First-principles data

Crystal  Space group  Theory  Result
K2Pt(PO4)2  P-3, trigonal  DFT (r2SCAN)  energy above hull 21 meV/atom; cohesive energy 4.84 eV/atom; density 4.10 g/cm³; formation energy with spin-orbit coupling -2.018 eV/atom
CsRb3Hg2Sn2  Pm, monoclinic  DFT (r2SCAN)  nearest neighbours (Hg–Sn) 2.77 Å; nearest neighbours (Rb–Sn) 3.86 Å; nearest neighbours (Cs–Rb) 3.88 Å; nearest neighbours (Rb–Hg) 3.88 Å; nearest neighbours (Rb–Rb) 3.89 Å
La2Sc2Pt2O  I4/mmm, tetragonal  DFT (r2SCAN)  quadrupole coupling size (Sc) 10.1 MHz; highest NQR line (Sc) 1.95 MHz; field gradient Vzz (O) 0.06 ×10²¹ V/m²; field gradient's asymmetry (O) 0.00; quadrupole coupling size (O) 0.040 MHz; highest NQR line (O) 0.012 MHz
Cs8Ir3O8  C2/m, monoclinic  r2SCAN+rVV10  states at Fermi level with spin-orbit coupling 0.57 per eV per atom
RbHgIrF6  P312, trigonal  DFT (r2SCAN)  electron density of states mass 1.2 m_e; effective density of conduction states at 300 K 3.2e+19 per cm³; distance to the next conduction band 2.19 eV; hole mass 40 m_e; hole density of states mass 36 m_e; effective density of valence states at 300 K 5.5e+21 per cm³
Y2RuPt3Ge4  P-4m2  DFT (r2SCAN)  plasma frequency 4.04 eV; rms Fermi velocity 5.78 ×10⁵ m/s; resistivity times mean free path 17.8 ×10⁻¹⁶ Ω m²; lowest plasma frequency 2.01 eV; highest plasma frequency 4.75 eV; resistivity times mean free path along best axis 13.0 ×10⁻¹⁶ Ω m²
Cs4PrAc3S8  R-3m, rhombohedral  r2SCAN+rVV10  electron mass (in the ab plane) 0.59 m_e; electron mass (along c) 0.65 m_e
La2Pt6Sn  C2/m, monoclinic  DFT (r2SCAN)  volume 20.1 Å³/atom